crystal	space group	case	functional	remark	result
hafnium dioxide	Pca2$_{1}$	Y$_\text{Hf}$, charge +1, spin 1, about C1 symmetry, nucleus: O with 3 Hf at 2.06 to 2.30 Å and 1 O at 2.32 Å, 2.81 Å from the atom with the most spin	HSE06	a lower, rearranged state exists; the defect's images may have set the spin's place; the electron may be partly the host's own	isotropic hyperfine parameter a for ¹⁷O -22.8 MHz; A$_{dip}$(¹⁷O) (A∥ = A$_{iso}$ + 2A_dip) -29.1 MHz; ¹⁷O C$_{Q}$ -6.06 MHz; nuclear quadrupole coupling asymmetry η 0.36; atomic spin population (Voronoi partitioning) 0.359 electrons; site-projected net spin of s character (PAW sphere) 0.008 electrons
corundum (aluminium oxide)	-	Si$_\text{Al}$-C$_\text{Al}$ pair, charge +1, spin 1/2, about C3 symmetry, nucleus: O with 1 C at 1.39 Å and 3 Al at 1.97 to 2.17 Å, 1.39 Å from the atom with the most spin, mean of 3 alike	PBEsol on HSE06 geometries	-	isotropic hyperfine parameter a for ¹⁷O -11.3 MHz; A$_{dip}$(¹⁷O) (A∥ = A$_{iso}$ + 2A_dip) -13.4 MHz; ¹⁷O C$_{Q}$ -8.48 MHz; atomic spin population (Voronoi partitioning) 0.073 electrons
monoclinic zirconium oxide	-	Ag$_\text{Zr}$, charge 0, spin 1/2, about C1 symmetry, nucleus: O with 3 Zr at 2.08 to 2.18 Å, 2.7 Å from the atom with the most spin	HSE06	a lower, rearranged state exists	isotropic hyperfine parameter a for ¹⁷O -4.12 MHz; A$_{dip}$(¹⁷O) (A∥ = A$_{iso}$ + 2A_dip) -4.25 MHz; ¹⁷O C$_{Q}$ 1.02 MHz; nuclear quadrupole coupling asymmetry η 0.65; atomic spin population (Voronoi partitioning) 0.022 electrons; site-projected net spin of s character (PAW sphere) 0.001 electrons